- aluminum chromium vanadium sulfide AlCr₂VS₆ [R3, no. 146]: r²SCAN elastic constant (C15) 5.4 GPa